Simulation summary

| compound | case | theory | shortest bond length Hf-O [Å] | longest bond length Hf-O [Å] | shortest bond length Hf-Cl [Å] | longest bond length Hf-Cl [Å] | bond length Hf-O (to the adsorbate) [Å] |
|---|---|---|---|---|---|---|---|
| chlorine-passivated monoclinic HfO2(-111), 2.3 terminal + 6.9 bridging Cl per nm² | surface Hf atom (bonded to 4 O and 3 Cl, and to O of the adsorbate; 1.9 Å below the adsorbate-free surface's top heavy atom) beside intact adsorbed MeOH, surface coverage 0.76 nm⁻² | r²SCAN+rVV10 | 2.02 | 2.30 | 2.57 | 2.68 | 2.46 |